Simulation summary

monoclinic CaB2S4 [Cc, No. 9], neutral sulfur vacancy (site 2 of 4), 42-atom cell, from the pure elements | DFT-LDA (remark: doubtful: it includes the strain energy of another functional's geometry) | formation energy: 3.5 eV
rocksalt scandium monophosphide | r2SCAN meta-GGA | lattice constant a: 5.325 Å | density: 3.339 g/cm³ | mean distance to the nearest neighbour: 2.663 Å | mean distance from P to its 6 nearest neighbours: 2.663 Å; vs lab value: a = 5.312 Å (NaCl type), density = 3.365 g/cm³ (NaCl type, powder, x-ray density)